First-principles data

SOGGA11 predicts that an Ag-for-Pt substitution (Ag_Pt) in NiPt2Fe2Mn (P2/m) (1-in-16 replacement) (remark: doubtful: it includes the strain energy of another functional's geometry) has a substitution energy of 1.5 eV. r2SCAN predicts that a Si-for-P substitution (Si_P) (site 1 of 4) in Ga7N2P4As (Cm) (1-in-12 replacement) has an a of 6.399 angstrom, a lattice parameter b of 3.697 angstrom, a cell length c of 21.43 angstrom, a ⟨d_NN⟩ (dopant site, 4-fold coordination) of 2.330 angstrom and a relative change in volume per atom of 0.231 %.